Simulation summary

At the GGA-PBE level, B2P (R32) shows a volume of 11 Å³/atom.
At the r2SCAN+rVV10 level, YFe2Br (P-3m1) shows a volume of 21 Å³/atom.
At the r²SCAN level, niobium diphosphide (Cmc2_1) (no spin) shows a volume of 16 Å³/atom.
At the r²SCAN level, Cs2Ni(CN)3 (I-4) shows a volume of 29 Å³/atom.
At the GGA-PBE level, Sr3AsN (Pm-3m) shows a volume of 27 Å³/atom.
At the r²SCAN level, Cu3Mn4IrO12 (R-3) shows a volume of 9 Å³/atom.
At the GGA-PBE level, Ba2Sb2As (Fmmm) shows a volume of 35 Å³/atom.
At the r²SCAN level, GdMnB2 (Pnma) shows a volume of 13 Å³/atom.